Computed values

## PrNi2B2C (space group I4/mmm)
r2SCAN results
lowest plasmon excitation energy: 13.94 eV
energy width ΔE of the hyperbolic window: 0.18 eV

## MgMnRhCu (space group I-4m2)
r2SCAN+SOC results
magnetocrystalline anisotropy constant: -0.0097 MJ/m³
magnetocrystalline anisotropy energy: -0.0034 meV per magnetic atom